Simulation summary

r2SCAN+rVV10//rev-vdW-DF2 run on the reaction Rh(acac)(cod)* + O* → Rh(cyclo[CCH2CH2CHCHCH2CH2CH])(acac)* + OH* on Rh(211) precovered with 7.9 O per nm², 1.78 nm² cell, acac: acetylacetonate, cod: 1,5-cyclooctadiene (remark: the same calculation in rev-vdW-DF2 missed its lab check on clean surfaces' barriers; the barrier may be too high, as the path starts above the reactants' lowest state; the layer rearranges into a higher form than its reference, and a lower one may exist; the clean surface was searched harder than the layer; the slab's lower magnetic state isn't used; it binds differently on the clean surface; the clean surface's cell may differ in width) finished: energy of the transition state less that on the clean surface, both relative to the gas = 3.72 eV
optB88-vdW//rev-vdW-DF2 run on reaction Ni(dmap)2* → Ni(CH3N(CH3)CHCH(CH3)O)(dmap)* + H* on Ni/Si-terminated NiSi(111) precovered with 7.8 Ni per nm², 1.54 nm² cell, dmap: 1-dimethylamino-2-propoxide (remark: the same calculation in rev-vdW-DF2 missed its lab check on clean surfaces' barriers; the clean surface was searched harder than the layer; it binds differently on the clean surface) finished: energy of the transition state less that on the clean surface, both relative to the gas = 0.87 eV
optB88-vdW//rev-vdW-DF2 run on surface reaction H2(a) → 2 H(a) on ruthenium (0001) precovered with 1.9 Me-amd per square nanometre, 1.59 nm² cell, Me-amd: N,N'-dimethylacetamidinate (remark: the same calculation in rev-vdW-DF2 missed its lab check on clean surfaces' barriers; the clean surface's cell may differ in width) finished: energy of the transition state less that on the clean surface, both relative to the gas = 0.02 eV
optB88-vdW//rev-vdW-DF2 run on (CH3)3CNH2* decomposition to CH3C(CH2)(CH3)NH2* and H* on the (111) face of iridium carrying 3.1 acetylacetonate groups per square nanometer, 1.61 nm² cell, acac: acetylacetonate (remark: the same calculation in rev-vdW-DF2 missed its lab check on clean surfaces' barriers; the layer has a lower arrangement that the search missed; the layer rearranges into a higher form than its reference, and a lower one may exist; the search may have missed a lower arrangement of the layer; the clean surface's cell may differ in width) finished: energy of the transition state less that on the clean surface, both relative to the gas = 1.20 eV
r2SCAN+rVV10//rev-vdW-DF2 run on reaction Cu(P(CH3)3)(Cp)* → Cu(Cp)* + P(CH3)3* on Al-terminated θ-CuAl2(001) precovered with 3.3 (Cp) per nm², 1.83 nm² cell (remark: the same calculation in rev-vdW-DF2 missed its lab check on clean surfaces' barriers; the barrier may be far too high, as the path may not begin at the reactant's lowest pose; the layer rearranges into a higher form than its reference, and a lower one may exist; the search may have missed a lower arrangement of the layer; it binds differently on the clean surface) finished: energy of the transition state less that on the clean surface, both relative to the gas = 2.01 eV
RPBE//rev-vdW-DF2 run on reaction MoH2Cp2* → MoH2(cyclo[CCHCHCHCH])(Cp)* + H* on Mo(110) precovered with 10.3 CO per nm², 1.75 nm² cell (remark: the barrier may be far too high, as the path may not begin at the reactant's lowest pose) finished: energy of the transition state less that on the clean surface, both relative to the gas = 4.48 eV
optB88-vdW//rev-vdW-DF2 run on Si2H6* → SiH3SiH2* + H* on Co/Si-terminated CoSi(100) with 1.9 EtCp/nm² preadsorbed, 1.56 nm² cell (remark: the same calculation in rev-vdW-DF2 missed its lab check on clean surfaces' barriers; the clean surface's value is doubtful; the clean surface's cell may differ in width) finished: energy of the transition state less that on the clean surface, both relative to the gas = -0.10 eV